Compound; System; Method; Remark; Oxygen-17 isotropic hyperfine coupling (HFC) [MHz]; Principal ¹⁷O hyperfine coupling constant of smallest magnitude [MHz]; Intermediate-magnitude ¹⁷O A-tensor principal component [MHz]; Principal value of A(¹⁷O) with the largest magnitude [MHz]
InGaZnO4 in the amorphous state; "O atom (neighbours Ga at 1.98 Å (which has 5 O), Zn at 2.01 Å (3 O), In at 2.23 Å (6 O), In at 2.23 Å (6 O); 3.23 Å from the defect) at an O vacancy (charge +1; the missing O was bonded to 1 Ga and 3 Zn; nearest metals Zn at 1.8 Å, Zn at 1.9 Å, Zn at 2.6 Å, Ga at 3.0 Å and In at 3.4 Å)"; LAK on r2SCAN geometries; "not checked against measurements; a learned potential made the glass; this form is never the stable one in HSE06"; -21.0; -14.1; -14.3; -34.6